crystal & space group & case & theory & remark & result \\
\hline
Ru SIA migration along the Σ5(210)[001] STGB in RuAl (CsCl prototype) & - & - & r2SCAN meta-GGA & not checked against measurements; the defect's lowest form includes an antisite, and might come apart & migration barrier along [001] 0.95 eV; migration barrier along [1-20] 1.95 eV; lowest-direction migration energy relative to bulk 0.88 eV; migration barrier in the easiest direction minus the bulk's, plus the segregation energy -1.75 eV \\
Ni5Al3 & Cmmm & Ni-Al divacancy, with the a axis shorter than b & GGA-PBEsol & the same calculation in r2SCAN missed its lab check on diffusion in compounds; a lower path may exist & activation energy for migration along [001] 1.16 eV; defect formation energy plus migration barrier along the c axis, stoichiometric crystal at 300 °C 3.66 eV; Em (∥ c) from the lowest metastable minimum on the path 0.94 eV \\